compound	functional	C-C distance in the transition state (breaking bond) [Å]	magnitude of the transition state's imaginary frequency (rigid slab) [cm-1]	net Bader charge on the adsorbate in the transition state [e]	zero-point correction to the forward barrier [eV]
the reaction CCHCHCC* → CHCHC* + C2* on Al-terminated RuAl(100)	rev-vdW-DF2	2.45	232	-4.10	-0.08
surface dissociation step CH3C(C)CCCH3(ad) → 2 CH3CC(ad) on ruthenium(10-11)	rev-vdW-DF2	2.07	159	-1.12	-0.07
CCHCHCCHCHCHCO* fragmentation step giving CHCHCHCCHCHC* + CO* on an Rh(211) slab	rev-vdW-DF2	1.79	393	-0.89	-0.04
the reaction CCCC* → CCC* + C* on Al/Sc-terminated Al3Sc(111)	rev-vdW-DF2	2.14	346	-4.64	-0.06